Computed values

Calculations on RbCuPdSe5 (space group P21/m) with perturbation theory (r2SCAN) yield an AMSET input high-frequency relative permittivity of 8.3. With r2SCAN, we obtain for Na8(HPO4)(PO4)2 (space group Pmn21) a magnetic moment per atom of 0.00 μB/atom. With r2SCAN+rVV10, we obtain for BaGeP2S6 (space group Pc) a magnetic moment per atom of 0.00 μB/atom. Calculations on CaTa2S4 (space group Imm2) with r2SCAN yield a formation energy of -1.57 eV/atom.